CaTe2O5 [P42/nbc, no. 133] was studied in r²SCAN, where its ρ_calc equals 4.49 g/cm^3, its energy relative to the most stable decomposition products equals 17 meV per atom and its cohesive energy equals 4.34 eV per atom.
zirconium germanate [I41/amd, no. 141] was studied in r²SCAN, where its formation energy equals -2.78 eV per atom.
Ag2HgSiSe3S [Cm, no. 8] was studied in G0W0 with spin-orbit coupling, where its calculated Eg equals 1.28 eV.
Mo7Si15BAsO48 [P1, no. 1] was studied in r2SCAN+U (remark: the magnetic order is undecided), where its net magnetization equals 0.06 Bohr magnetons per atom.
TiMoN4H2 [Pm, no. 6] was studied in r2SCAN+rVV10, where its net magnetization equals 0.00 Bohr magnetons per atom.
Hf2N2Po [C2/c, no. 15] was studied in r²SCAN, where its net magnetization equals 0.00 Bohr magnetons per atom.
The (0001) surface of Sr7Cd4As4Te5 [R-3m] was studied in r2SCAN+rVV10, where its surface energy σ equals 0.66 J m-2.
ScHf3Ni12 [Im-3m, no. 229] was studied in r²SCAN, where its mean atomic volume equals 12.5 Å3/atom.
Within r²SCAN, Be9C3N2 [Immm, no. 71] is found to have a net magnetization of 0.00 Bohr magnetons per atom.
Within r²SCAN, HfTa2Co2CuInSn2 (110) [Imm2, no. 44] (treated as non-magnetic) is found to have an ionization potential (IP) of 4.14 eV.
Ca2LaRh2O7 [Cmc21, no. 36] was studied in r2SCAN+rVV10, where its ρ_calc equals 5.98 g/cm^3, its energy relative to the most stable decomposition products equals 25 meV per atom, its cohesive energy equals 5.72 eV per atom and its electronic density of states at the Fermi level N(EF) equals 0.38 per eV per atom.
Within BEEF-vdW, on RPBE's structures, Ti4Ta2PtAu3C4 (0001) [R-3m, no. 166] (slab: large) is found to have a BEEF-vdW hydrogen adsorption energy E_ads of 0.38 eV, a BEEF-vdW-computed energy of adsorption for OH of 0.72 eV and a difference in adsorption energies (H minus OH) at the BEEF-vdW level of -0.34 eV.